First-principles data

When BaCaZr2O6 (Amm2) is calculated with r²SCAN, the energy of formation is -3.52 eV/atom.

We ran PBE+U on Na3CrB2O6 (P21/c) and found that its largest spin moment on one atom is 2.910 μB.

When CaSnTi2O6 (P4/mmm) is calculated with MACE-MPA-0 (machine-learned potential) (remark: without LO-TO splitting), the top optical phonon is 738 cm-1.

When Ba2TiTaO6 (P4/mmm) is calculated with PBEsol (remark: doubtful), the density of states within about 0.2 eV of the Fermi level is 0.211 states/eV per atom.

We ran GFN1-xTB (tight binding) on GeSiSn (Cm, No. 8) (+0.8% (001) biaxial strain) and found that its energy relative to the unstrained cell is 1.015 meV/atom and its mean in-plane stress, positive in tension is 0.780 GPa.

When an isolated sheet of MoSe4Sn is calculated with PBE, the density of states within about 0.2 eV of the Fermi level is 0.349 states/eV per atom.

We ran PBE on wurtzite CdS (P6_3mc, No. 186) (+1.5% (0001) biaxial strain) and found that its energy relative to the unstrained cell is 3.238 meV/atom and its mean in-plane stress, positive in tension is 1.280 GPa.

When B2S2Te (I41md) (at 1.5 GPa) is calculated with HSE06@PBE, the calculated smallest direct gap is 2.715 eV.